1. Pt<sub>3</sub>TeSOSe<sub>3</sub> in Cm: r²SCAN+rVV10 theoretical density 9.121 g/cm³, mean nearest-neighbour distance 2.373 Å, lattice constant a 12.36 Å, cell length b 3.662 Å, unit cell dimension c 8.123 Å, ∠(a, c) of the conventional cell 98.82 degrees
2. Sc<sub>2</sub>AuIn in P4/mmm, at 1 GPa: revTPSS (remark: doubtful) avg. Fermi velocity v<sub>F</sub> 3.258 10⁵ m/s
3. Rb<sub>2</sub>Zn<sub>2</sub>H<sub>4</sub>ClF in I4/mmm: rVV10 lowest zone-center optical phonon frequency (negative if imaginary) -1491 cm^-1
4. MgCd<sub>2</sub>O<sub>3</sub> in P-3m1: PBEsol elastic modulus C<sub>33</sub> 253.0 GPa, elastic modulus C<sub>44</sub> 58.86 GPa, isotropic Poisson ratio (VRH) 0.316, polycrystalline longitudinal elastic wave velocity v<sub>l</sub> 5.748 km/s, speed of sound (shear waves, polycrystal) 2.982 km/s, Debye temperature (elastic) 436.2 K
5. Mo5CuAl2 in P-4m2: PBEsol electron-phonon resistivity at 300 K 111.8 micro-ohm cm
6. Li<sub>2</sub>InGaO<sub>4</sub> in I-4, at 12 GPa: HSE06 calculated smallest direct gap 4.126 eV
7. NbTaS<sub>3</sub>Te in P3m1: AM05+SOC DOS near E<sub>F</sub> (about ±0.2 eV) 0.905 states/eV per atom
8. TaRh in P4/mmm: r²SCAN lattice constant a 2.855 Å, unit cell dimension c 3.828 Å, theoretical density 15.10 g/cm³, mean nearest-neighbour distance 2.782 Å, mean separation ⟨d⟩ between rhodium and its 12 closest neighbors 2.807 Å
9. Mg<sub>5</sub>S<sub>3</sub>SeTe in R3m: HSE06 calculated band gap 2.17 eV
10. Zn<sub>4</sub>Si in I-42m, on the lattice of Au4Si: PBEsol (remark: without LO-TO splitting) top zone-centre optical mode 302 cm^-1
11. MnIrO<sub>3</sub> in R-3: SCAN (remark: not the ground state; doubtful: it includes the strain energy of another functional's geometry) formation enthalpy -1.27 eV atom⁻¹
12. Hf<sub>2</sub>PtNi in Amm2: PBEsol (remark: without LO-TO splitting) top zone-centre optical mode 196 cm^-1
13. MoReS<sub>3</sub>Se in P3m1: r²SCAN+D3(BJ) lowest zone-center optical phonon frequency (negative if imaginary) 28.75 cm^-1
14. YPdP in F-43m: TM harmonic average of the effective mass of holes over crystal directions 0.157 m₀
15. MgCd4Se3Te2 in R3m: TASK electron effective mass 0.18 m₀
16. ordered In<sub>3</sub>Se<sub>0.5</sub>S<sub>1.5</sub> in Pm: PET-OMAD-S (machine-learned potential) average volume per atom 24.2 A^3/atom